Computed values

* Mn₄CoNi₃Ge₄ (Pm): DFT (r2SCAN) D(E_F) 0.39 per eV per atom